AsCl3(cr) (molecular crystal, space group P212121, 4 formula units per primitive cell) was studied in rev-vdW-DF2 (remark: this method missed its lab check on differences between like compounds; this functional's sublimation energies depend on the pseudopotentials), where its static sublimation energy without vibrational contributions equals 61.5 kJ mol⁻¹, its ΔH_sub(298 K) equals 56.6 kJ mol⁻¹, its rigid-molecule static sublimation energy (in-crystal molecular geometry) equals 64.2 kJ mol⁻¹ and its intramolecular energy change on going from the crystal conformation to the relaxed gas-phase conformation equals -2.7 kJ mol⁻¹.
Al(CH3)2Cl* + ScI3* → Al(CH3)2ClI* + ScI2* on Al3Sc(111) (Al/Sc termination) was studied in r2SCAN+rVV10//rev-vdW-DF2 (remark: this method puts whole depositions too far uphill), where its ΔE_rxn (species adsorbed separately) equals 1.08 eV.